SrPbTi$_2$O$_6$ [P4/mmm] ((001) biaxial strain, ε = +0.75%) was studied in DFT-PBEsol (remark: doubtful), where its hole conductivity effective mass (directional harmonic mean) equals 1.631 m0.